Simulation summary

Formula  Symmetry  Functional  Area of the smallest cell lattice-matched to silicon (001) to within 2% [Å²]  Epitaxial strain on Si(001) (best simple match) [%]
SrTiSi₂O₇  Cmcm  DFT (r2SCAN)  89  8.7
CaHfSi₂O₇  C2  DFT (r2SCAN)  119  12.5